Formula & Space group & Case & Functional & Theoretical direct gap E$_g$,dir [eV] \\
\hline
orthorhombic MgSiSb$_2$ & Pna2$_1$ & - & PBE+D3(BJ) & 1.034 \\
In2O2ClBr & Pmm2 & sheet, 1 layer & HSE06@PBE & 3.515 \\